DFT results

| Crystal | Symmetry | Functional | ΔHf [eV/atom] | lab value |
|---|---|---|---|---|
| CsAg2LaBr6 | C2/m | r2SCAN+rVV10 | -1.43 | - |
| La4AuGa12 | Im-3m | r2SCAN meta-GGA | -0.60 | - |
| K4CrPu3S8 | R-3m | r2SCAN+rVV10 | -1.75 | - |
| CaYPtCu | F-43m | r2SCAN meta-GGA | -0.64 | - |
| Pt6Zn3Ga | P2_1/m | r2SCAN meta-GGA | -0.53 | - |
| BaCo4Ge6 | I-42m | r2SCAN meta-GGA | -0.09 | - |
| Ba6PtAs2N | P2_1/c | r2SCAN+rVV10 | -1.00 | - |
| Y5Sc2 | C2/c | r2SCAN meta-GGA | 0.03 | - |
| SrCo2Ga2 | Fddd | r2SCAN meta-GGA | -0.15 | - |
| CaLaPdGe2 | C2/m | r2SCAN meta-GGA | -0.86 | - |
| TaFe5 | Cmmm | r2SCAN meta-GGA | 0.01 | - |
| La8Al2Ge | C2/m | r2SCAN meta-GGA | -0.34 | - |
| nickel(II) selenide | P4_2/mnm | r2SCAN meta-GGA | -0.29 | NiSe (phase not stated): formation enthalpy = -74.893 kJ/mol, or -0.38811 eV/atom |
| Y3HfPd12 | P4/mmm | r2SCAN meta-GGA | -0.89 | - |
| La12Fe3In2 | I4/mmm | r2SCAN meta-GGA | -0.08 | - |
| Li2Cu(AsO4)(CO3) | P21/m | r2SCAN meta-GGA | -1.48 | - |
| Ho3(SeO3)4F | P6_3mc | r2SCAN meta-GGA | -2.23 | - |
| Y2MgAu | P4/mmm | r2SCAN meta-GGA | -0.51 | - |
| Rb2ThSe3 | C2/m | r2SCAN+rVV10 | -1.83 | - |
| GaCrWO6 | P42nm | r2SCAN+U | -2.23 | - |
| Pt2Ag4Au3 | P-1 | r2SCAN meta-GGA | -0.04 | - |
| KLaCdCl6 | P-31c | r2SCAN+rVV10 | -2.20 | - |
| Ba3ScBi3 | Cmce | r2SCAN+rVV10 | -1.10 | - |
| Cs8At3Br4 | C2/m | r2SCAN+rVV10 | -1.67 | - |